Calculated properties

* clean Cu(111) surface, reaction [C6H5N]H* + AlEt3 → [C6H5N]AlEt2* + C2H6 (AlEt3 = triethylaluminium) at a full inhibitor layer of aniline (bound by aniline → C6H6N* + ½ H2; 5.4 per nm²), 1.48 nm² supercell: r2SCAN+rVV10 (remark: not checked against measurements; a lower path may exist; from a constrained structure, not a true saddle) E_TS − E(separated reactants) 4.47 eV, activation energy E_a referenced to the adsorbed state 5.02 eV
* a-HfO2 with a surface OH coverage of 6.7 per nm², reaction O-H* + HfCp(OMe)3 → O-Hf(OMe)3* + CpH (HfCp(OMe)3 = (cyclopentadienyl)trimethoxohafnium) at a full inhibitor layer of (dimethylamino)trimethylsilane (bound by SiMe3(NMe2) + H* → SiC3H9* + C2H7N; 2.5 per nm²), 1.19 nm² supercell: optB88-vdW//r2SCAN+rVV10 (remark: not checked against measurements; one patch of a glass that a learned potential made) E_TS − E(separated reactants) 1.03 eV, activation energy E_a referenced to the adsorbed state 2.19 eV, ΔE_TS = E_TS(with inhibitor) − E_TS(without inhibitor), best site on each surface 2.67 eV, ΔE, separated reactants → adsorbed products 0.80 eV, reaction energy between isolated reactants and isolated products -0.81 eV
* SiOCH model surface of methylated a-SiO2 (2.8 Si-CH3/nm², 1.4 OH/nm²), reaction [C7H17NO2Si]H* + Ru(EtCp)2 → [C7H17NO2Si]Ru(EtCp)* + EtCpH (Ru(EtCp)2 = bis(ethylcyclopentadienyl)ruthenium) at a full inhibitor layer of (3-aminopropyl)triethoxysilane (bound by APTES + H* → SiC7H18NO2* + C2H6O; 0.7 per nm²), 1.45 nm² supercell: optB88-vdW//r2SCAN+rVV10 (remark: not checked against measurements; an unconfirmed saddle; one patch of a glass that a learned potential made; the slab may have a lower form) E_TS − E(separated reactants) 1.02 eV, activation energy E_a referenced to the adsorbed state 2.15 eV
* TiN (100), bare, reaction MoO2Cl2 → MoO2Cl2* (between the inhibitors) at a full inhibitor layer of butylsilane (bound by SiH3(nBu) → SiC4H11* + ½ H2; 5.6 per nm²), 1.78 nm² supercell: optB88-vdW//r2SCAN+rVV10 (remark: not checked against measurements; the reference layer relaxed to a lower form; the top may be a constrained point on the way into the layer) E_TS − E(separated reactants) 2.70 eV, activation energy E_a referenced to the adsorbed state 3.08 eV
* amorphous Si3N4 with 4.3 NH2 and 4.3 NH per nm², reaction N-H* + HfCl4 → N-HfCl3* + HCl at a full inhibitor layer of phenol (bound by phenol → C6H5O* + H*; 1.7 per nm²), less one molecule per cell,, 1.16 nm² cell: ωB97M-V//r2SCAN+rVV10 (remark: not checked against measurements; its edge-sharing tetrahedra may be unusually reactive; one patch of a glass that a learned potential made; the slab has a lower form) E_TS − E(separated reactants) -1.83 eV, activation energy E_a referenced to the adsorbed state 0.32 eV, ΔE_TS = E_TS(with inhibitor) − E_TS(without inhibitor), best site on each surface -0.50 eV, reaction energy between isolated reactants and isolated products -1.05 eV
* clean Ru(0001) surface, reaction Ru(tmm)(CO)3 → C7H5O3Ru* + H* (by C-H scission; Ru(tmm)(CO)3 = tricarbonyl(trimethylenemethane)ruthenium) at a full inhibitor layer of butyltrihydroxysilane (bound by Si(nBu)(OH)3 → SiC4H11O3* + ½ H2; 5.1 per nm²), 1.57 nm² supercell: rev-vdW-DF2//r2SCAN+rVV10 (remark: not checked against measurements; from a constrained structure, not a true saddle; the inhibitors move aside, over an unknown barrier) E_TS − E(separated reactants) 3.90 eV, activation energy E_a referenced to the adsorbed state 4.23 eV, ΔE_TS = E_TS(with inhibitor) − E_TS(without inhibitor), best site on each surface 6.93 eV
* clean W(110) surface, reaction [C4H9S]* + HfCl4 → Cl* + [C4H9S]HfCl3* at a full inhibitor layer of butanethiol (bound by BuSH → C4H9S* + ½ H2; 6.1 per nm²), less one molecule per cell,, 1.48 nm² supercell: optB88-vdW//r2SCAN+rVV10 (remark: not checked against measurements; the reference layer relaxed to a lower form; the top may be a constrained point on the way into the layer) E_TS − E(separated reactants) 0.01 eV
* bare c-TaN(100) (distorted), reaction HfCl4 → HfCl3* + Cl* at a full inhibitor layer of butylphosphonic acid (bound by BuPO3H2 → PC4H10O3* + ½ H2; 5.2 per nm²), 1.54 nm² supercell: optB88-vdW//r2SCAN+rVV10 (remark: not checked against measurements; a structure isn't fully relaxed; from a constrained structure, not a true saddle; its electronic state is in doubt; the ideal slab's distortion is peculiar to this cell) E_TS − E(separated reactants) 6.06 eV, activation energy E_a referenced to the adsorbed state 6.67 eV
* a-Al2O3 with a surface OH coverage of 7.2 per nm², reaction O-H* + MoO2Cl2 → O-MoO2Cl* + HCl at a full inhibitor layer of octylphosphonic acid (bound by OctPO3H2 → OctPO3H2*; 4.5 per nm²), 1.11 nm² supercell: r2SCAN+rVV10 (remark: not checked against measurements; an unconfirmed saddle; one patch of a glass that a learned potential made; the reference layer relaxed to a lower form; the slab has a lower form) E_TS − E(separated reactants) 1.67 eV, activation energy E_a referenced to the adsorbed state 2.11 eV
* clean Mo(110) surface, reaction Ru(acac)2(CO)2 → C12H13O6Ru* + H* (by C-H scission; Ru(acac)2(CO)2 = bis(acetylacetonato)dicarbonylruthenium), 1.54 nm² supercell: RPBE//r2SCAN+rVV10 (remark: r2SCAN+rVV10 missed its lab check on barriers; a lower path may exist) E_TS − E(separated reactants) -0.62 eV
* Mo native oxide, modeled as a-MoO3 with 4.1 OH/nm², reaction O-[C6H11]* + Ru(EtCp)2 → O-Ru(EtCp)* + [C6H11]EtCp (Ru(EtCp)2 = bis(ethylcyclopentadienyl)ruthenium) at a full inhibitor layer of 3-hexyne (bound by hexyne + H* → C6H11*; 2.7 per nm²), less one molecule per cell,, 1.46 nm² supercell: rev-vdW-DF2//r2SCAN+rVV10 (remark: not checked against measurements; one patch of a glass that a learned potential made) E_TS − E(separated reactants) 2.85 eV, activation energy E_a referenced to the adsorbed state 3.58 eV, ΔE, separated reactants → adsorbed products 1.45 eV, reaction energy between isolated reactants and isolated products 0.81 eV
* Si(100)-(2×1) surface with one NH2 and one H per dimer and all NH2 groups aligned on one side of the row, reaction Si-H* + RuO4 → Si-(RuO4·H)*, 1.18 nm² supercell: optB88-vdW//r2SCAN+rVV10 (remark: r2SCAN+rVV10 missed its lab check on barriers; a lower path may exist) E_TS − E(separated reactants) -0.70 eV